First-principles data

spinel Si$_{3}$N$_{4}$; PBE (remark: doubtful: it includes the strain energy of another functional's geometry); total energy with respect to the P63/m structure: 120.0 meV atom⁻¹